{"compound": "MoAl2", "space_group": "P4/mmm", "system": "+1.5% equibiaxial strain in (001), other strain components zero", "method": "DFT (PBE)", "remark": "without LO-TO splitting", "highest phonon wavenumber at q = 0 (without LO–TO splitting) [cm-1]": 347}